Calculated properties

With B3PW91, we obtain for monoclinic SnPb3S2Se2 in Cm, No. 8 (remark: doubtful: it includes the strain energy of another functional's geometry) an excess enthalpy over a mechanical mixture of C2/m Pb2SSe and C2/m Sn2SSe of 0.761 meV atom⁻¹.